According to r2SCAN, In6YLa (space group #123) has an enthalpy of formation of -0.56 eV/atom.
At the HSE06 level, Al2CaP2 (space group #166) shows an enthalpy of formation of -0.85 eV/atom.
At the r2SCAN level, Cs16ClF15 (space group #225) shows an enthalpy of formation of -2.74 eV/atom.
At the PBE0 level, PdMgF6 (space group #148) shows an enthalpy of formation of -2.24 eV/atom.
According to PBEsol, CrNbSi (space group #189) has an enthalpy of formation of -0.55 eV/atom.
According to r²SCAN+rVV10, LaCa2GeN (space group #123) has an enthalpy of formation of -1.10 eV/atom.
According to r2SCAN, Ni2Ta3 (space group #139) has an enthalpy of formation of -0.16 eV/atom.
At the r2SCAN level, Nb8Lu7BaC16 (space group #2) (no spin) shows an enthalpy of formation of -0.46 eV/atom.
According to r2SCAN, Ni2PrSb2 (space group #129) has an enthalpy of formation of -0.69 eV/atom.
According to r2SCAN, Al3ReY2 (space group #166) has an enthalpy of formation of -0.46 eV/atom.
At the HSE06 level, Bi6MoO12 (space group R-3) shows an enthalpy of formation of -1.29 eV/atom.
At the r2SCAN level, Rh7Sc4Ge6 (space group #229) shows an enthalpy of formation of -0.98 eV/atom.